Computed values

monoclinic La3Tm2Ru2 (space group C2/c, No. 15), (111) slab
functional: r²SCAN
work function: 2.63 eV

rhombohedral Eu2Pd3Ag14 (space group R-3m, No. 166), (01-12) slab
functional: r²SCAN
work function: 3.98 eV